Computed values

Within MACE-MPA-0 (machine-learned potential), the (110) surface of Mo2GeSi3 (P4mm) (9.1 Å film) is found to have a specific surface energy of 1.85 J/m².
Within WC, a (010)-oriented Pb5SnTe6 surface (C2/m) (20.4 Å thin film) (remark: doubtful: it includes the strain energy of another functional's geometry) is found to have a specific surface energy of 0.44 J/m².
The (110) surface of CaMgAuIn (C2/m) (4.1 Å film) was studied in HSE (remark: doubtful: it includes the strain energy of another functional's geometry), where its specific surface energy equals 0.84 J/m².
Within GGA-PBEsol, a (110)-oriented Sr2Ta2O7 surface (C2/m) (5.6 Å thin film) is found to have a specific surface energy of 0.67 J/m².
Within BLYP, the (11-20) surface of Ca2Mg2Cu (R-3m) (10.4 Å film) (remark: doubtful: it includes the strain energy of another functional's geometry) is found to have a specific surface energy of 0.44 J/m².
The (110) surface of WCo5Al4 (P4/mmm) (5.9 Å film) was studied in GGA-PBEsol, where its specific surface energy equals 2.65 J/m².
a (100)-oriented Mn3B4 surface (Immm) (7.3 Å thin film) was studied in GGA-PBEsol, where its specific surface energy equals 3.41 J/m².
a (100)-oriented Ti5Si surface (Cmmm) (3.9 Å thin film) was studied in HSE (remark: doubtful: it includes the strain energy of another functional's geometry), where its specific surface energy equals 1.78 J/m².
Within DFT-LDA, a (010)-oriented Ge3Se2Te surface (P21/m) (6.1 Å thin film) (remark: doubtful: it includes the strain energy of another functional's geometry) is found to have a specific surface energy of 0.51 J/m².
a (10-10)-oriented CsMgBr3 surface (P63/mmc) (19.6 Å thin film) was studied in DFT-LDA (remark: doubtful: it includes the strain energy of another functional's geometry), where its specific surface energy equals 0.12 J/m².
Within r2SCAN+rVV10, the (100) surface of D022 TaNi3 (I4/mmm) (7.2 Å film) is found to have a specific surface energy of 3.36 J/m².
Within LDA (VWN), a (001)-oriented CaPdIn2 surface (Cmcm) (11.6 Å thin film) (remark: doubtful: it includes the strain energy of another functional's geometry) is found to have a specific surface energy of 1.24 J/m².